Calculated properties

Formula & Symmetry & System & Method & Remark & E$_{vac}$ − E$_{F}$ [eV] \\
\hline
protactinium tetrachloride & I4$_{1}$/amd & (001) slab, d$_{slab}$ = 5.6 Å & PBEsol+SOC & doubtful & 4.40 \\
monoclinic RuTiZr2N4 & P21/m & (010)-oriented surface, 8.0 Å thick film & r2SCAN & - & 3.28 \\
platinum pernitride & - & (001) slab, thickness ≈ 12 Å, P substituted for the outermost N & PBEsol & - & 5.13 \\
Pt4Cu3Al3 & P3m1 & (11-20) surface, 4.2 Å film & HSE06 & - & 4.76 \\
intermetallic Pt$_{3}$In$_{8}$Ga & Pm-3m & (111) slab, d$_{slab}$ = 11.1 Å & r2SCAN & - & 4.16 \\
ytterbium platinum germanide (YbPtGe) & Pnma & (001) slab, d$_{slab}$ = 14.9 Å & TM & - & 2.98 \\
lanthanum iron carbide (LaFe$_{2}$C$_{2}$) & Fddd & (010) slab, d$_{slab}$ = 8.5 Å & r2SCAN & - & 3.16 \\
YbAuSb & - & (10-10) film, about 8 Å thick & MS-B86bl & - & 4.23 \\